First-principles data

Crystal, Space group, Case, Theory, Remark, Result
orthorhombic calcium metagermanate perovskite, -, "Sr dopant on a Ca site (Sr_Ca), 1/8 substitution", OFR2, doubtful: it includes the strain energy of another functional's geometry, substitution energy E_sub 0.40 eV
tetragonal Zr2NbAu (110) surface, No. 123, thickness t = 7.3 Å, HSE03, -, theoretical energy gap 0.00 eV
SnGe3S2Se2, R3m, -, PET-OMat-S (machine-learned potential), -, enthalpy of formation -0.27 eV per atom
Cs2TiF6, Fm-3m, "(110) surface, 9.5 Å film", PET-MAD-S 1.6 (machine-learned potential), -, surface energy per unit area 0.20 J m⁻²